{"formula": "amorphous InGaZnO4 (cooled at 3 K/ps)", "case": "O atom (of a hydroxyl; neighbours Ga at 1.85 Å (which has 4 O), Ga at 2.14 Å (5 O); H at 0.992 Å; 0.99 Å from the defect) at interstitial H (charge +1; as a hydroxyl; nearest metals Ga at 2.3 Å, Ga at 2.6 Å, In at 2.8 Å, In at 3.1 Å and In at 3.1 Å)", "xc": "r2SCAN ΔSCF", "remark": "a learned potential made the glass; without the cell's charged background, about 0.2 eV higher per unit of positive charge", "oxygen 1s core-level binding energy minus its mean value in the film without defects [eV]": 1.44}